Simulation summary

| compound | symmetry | theory | result |
|---|---|---|---|
| Fe3Sb(PO4)6 | R3 | r2SCAN+U | ⟨V_Bader⟩(Fe) 7.3 Å³; ⟨V_Bader⟩(Sb) 8.3 Å³; ⟨V_Bader⟩(P) 2.8 Å³; ⟨V_Bader⟩(O) 16.1 Å³ |
| barium trimolybdate (BaMo₃O₁₀) | P2₁/c, No. 14 | r2SCAN meta-GGA | closest Mo–O contact distance 1.70 Å; closest Ba–O contact distance 2.66 Å |
| Ca₂Pt₄CuAl₃ | P4̄m2, No. 115 | r2SCAN meta-GGA | ⟨q_Bader⟩(Ca) 1.44 e; ⟨q_Bader⟩(Pt) -2.14 e; ⟨q_Bader⟩(Cu) 0.04 e; ⟨q_Bader⟩(Al) 1.88 e |
| NaPuGe2Br8 | P-1 | r2SCAN+U | energy above the ground-state hull 38 meV/atom; ρ_calc 4.39 g/cc |